Calculated properties

At the PBEsol level, a random distribution of W on the Al sublattice of CuAl2 [I4/mcm, no. 140] (c = 11.9/100 per lattice site, or 18% relative to Al sites only) (remark: a cell changed shape, which a film might not allow) shows a shortest distance from W to the nearest W of 2.40 Å, a shortest distance from W to the nearest Cu of 2.53 Å, a shortest distance from W to the nearest Al of 2.52 Å, a shortest distance from Cu to the nearest Cu of 2.31 Å, a shortest distance from Cu to the nearest Al of 2.36 Å and a shortest distance from Al to the nearest Al of 2.56 Å.